Within r2SCAN+rVV10, monoclinic BiGe₂Te₄ in C2/m is found to have a shear modulus G of 16 GPa and an elastic modulus (E) of 43 GPa.
Within r2SCAN+U+rVV10, triclinic Mn₇As₁₀O₁₈Cl₈ in P-1 (remark: the magnetic order is undecided) is found to have a magnetic moment per atom of 0.12 μB/atom.